DFT results

rhombohedral Ir₄Fe (R3̄m) by PBEsol+DMFT => largest lasting moment of a d shell in the paramagnet 2.094 μB, largest instantaneous moment of a d shell 2.569 μB
monoclinic ordered Sr₀.₅Ca₀.₅GeSe₂ (P2/m), +1.2% biaxial strain in the (001) plane by PBEsol => calculated smallest direct gap 1.233 eV
YScSe2 (R3m) by PET-MAD-S 1.6 (machine-learned potential) => elastic constant C44 66.64 GPa, Poisson's ratio (Hill average) 0.246, longitudinal speed of sound in a polycrystal 5.234 km/s, transverse speed of sound in a polycrystal 3.038 km/s, elastic Debye temperature 357.2 K
orthorhombic SnPb₃Se₂Te₂ (Fmm2) by MACE-MPA-0 (machine-learned potential) => formation energy -0.4 eV/atom
orthorhombic InAl₂As₃ (Pmn2₁) by HSE06 => calculated smallest direct gap 1.684 eV
trigonal Hg₂Zn₄S₃Te₃ (P3m1) by r2SCAN => lowest optical phonon at the zone centre (negative if imaginary) 10.28 cm⁻¹
monoclinic Zr₂VCN₂ (Cm) by BLYP => calculated band gap 0.0 eV
monoclinic ordered PbSe₀.₅S₀.₂₅Te₀.₂₅ (Pm) by r2SCAN (remark: doubtful: it relaxed to a cell whose proportions differ from the given one's by over 8%; without LO-TO splitting) => highest zone-center phonon frequency 198 cm-1
scheelite-type LuVO₄ (I4₁/a) by PBEsol => formation energy -3.0 eV/atom
wurtzite ZnS, +6.75% shear strain between [1-100] and [0001] by LDA => energy relative to the unstrained cell 7.995 meV/atom, shear stress 2.019 GPa
trigonal HfWSSe₃ (P3m1) by HSE06 => density of states within about 0.2 eV of the Fermi level 0.146 states/eV per atom
trigonal Hf₂VS₂Se₄ (P3m1) by PBEsol+SOC => net magnetic moment 0.1 μB/atom
monoclinic Co₃IrPt₈ (C2/m) by r2SCAN => formation energy -0.1 eV/atom
Sc2PN (P4/mmm) by PBEsol (remark: without LO-TO splitting) => highest zone-center phonon frequency 459 cm-1
monoclinic Cs₄BiSb₃N₄ (Cm) by PET-OMAD-S (machine-learned potential) => shear modulus (Hill average) 3.54 GPa, Young's modulus (Hill average) 8.91 GPa, highest zone-centre vibration of the computed cell 2092 cm⁻¹, energy of mixing from CsBiN and CsSbN in the C2/m structure 0.324 meV/atom, Poisson's ratio (Hill average) 0.260, longitudinal speed of sound in a polycrystal 1.598 km/s
Cu3InAl2 (P4/mmm) by PBEsol => formation energy -0.1 eV/atom